First-principles data

PET-OMAD-S (machine-learned potential) predicts that the (110) surface of cubic caesium iodide (d_slab = 6.6 Å) has a surface energy of 0.1 J/m2.
MACE-MPA-0 (machine-learned potential) predicts that the (001) surface of NbTa2Ge6 [No. 21] (d_slab = 13.6 Å) has a surface energy of 1.5 J/m2.
DFT (LDA) gives the (110) surface of NiCoFeMn [No. 25] (d_slab = 4.0 Å) (remark: doubtful: it includes the strain energy of another functional's geometry) a surface energy of 2.8 J/m2.
MACE-MPA-0 (machine-learned potential) gives the (100) surface of FeW2B2 [No. 71] (d_slab = 7.9 Å) a surface energy of 4.0 J/m2.
DFT-PBE predicts that the (11-20) surface of RbLi2H3 [P-3m1] (5.0 Å film) (remark: doubtful: the cells may differ in a second way, such as a distortion that only some of them made, so their differences needn't come from the stated change) has a surface energy of 0.0 J/m2.
PET-MAD-S 1.6 (machine-learned potential) predicts that the (11-20) surface of Zn5S3Se2 [No. 160] (d_slab = 5.8 Å) has a surface energy of 0.5 J/m2.
DFT-PBEsol predicts that the (110) surface of MnMgN2 [No. 122] (d_slab = 4.8 Å) (remark: doubtful) has a surface energy of 1.4 J/m2.
DFT (LDA) predicts that the (11-20) surface of SnPb2SSe2 [No. 156] (d_slab = 4.3 Å) (remark: doubtful: it includes the strain energy of another functional's geometry) has a surface energy of 0.3 J/m2.
PET-OMAD-S (machine-learned potential) gives the (010) surface of Au2O3 (gold sesquioxide) [No. 43] (d_slab = 13.0 Å) a surface energy of 1.4 J/m2.
PET-MAD-S 1.6 (machine-learned potential) predicts that the (100) surface of Cd4PbSe5 [No. 44] (d_slab = 8.9 Å) has a surface energy of 0.3 J/m2.
vdW-DF-cx gives the (101) surface of AuNa2 [No. 140] (d_slab = 8.7 Å) (remark: doubtful: it includes the strain energy of another functional's geometry) a surface energy of 0.5 J/m2.
r²SCAN+D3(BJ)-ATM gives the (001) surface of BeAu [No. 198] (d_slab = 11.6 Å) a surface energy of 1.4 J/m2.
DFT (LDA) predicts that the (11-20) surface of WMoN2 [P3m1] (5.6 Å film) has a surface energy of 2.8 J/m2.
PET-OMAD-S (machine-learned potential) predicts that the (11-20) surface of NbTaN2 [No. 187] (d_slab = 8.9 Å) has a surface energy of 2.6 J/m2.
PET-OMat-S (machine-learned potential) predicts that the (010) surface of NiFeB2 [No. 11] (d_slab = 7.5 Å) has a surface energy of 2.8 J/m2.
PW91 predicts that the (001) surface of OsO2 (osmium(IV) oxide) [No. 136] (d_slab = 11.2 Å) has a surface energy of 2.1 J/m2.
DFT-PBE predicts that the (010) surface of Ru2NiAl3 [Cmmm] (12.3 Å film) (remark: doubtful: it includes the strain energy of another functional's geometry) has a surface energy of 2.2 J/m2.
DFT-PBE gives the (100) surface of MoPt2-type Pt2V [No. 71] (d_slab = 9.6 Å) a surface energy of 2.2 J/m2.
PET-OMat-S (machine-learned potential) gives the (10-10) surface of 4H-ZnS [P63mc] (6.7 Å film) a surface energy of 0.5 J/m2.
DFT-PBEsol predicts that the (110) surface of NbN [I41md] (7.2 Å film) (remark: doubtful: it includes the strain energy of another functional's geometry) has a surface energy of 3.1 J/m2.
DFT-PBEsol gives the (001) surface of neighborite (sodium magnesium trifluoride) (d_slab = 5.3 Å) a surface energy of 0.6 J/m2.
DFT-PBEsol predicts that the (10-10) surface of 2H-aluminum monophosphide (d_slab = 10.0 Å) has a surface energy of 0.9 J/m2.
LAK predicts that the (11-20) surface of wurtzite cadmium monosulfide [No. 186] (d_slab = 6.2 Å) (remark: doubtful: it includes the strain energy of another functional's geometry) has a surface energy of 0.5 J/m2.
PET-OMat-S (machine-learned potential) predicts that the (0001) surface of ilmenite-type NiMnO3 (d_slab = 13.7 Å) (remark: not the ground state) has a surface energy of 0.9 J/m2.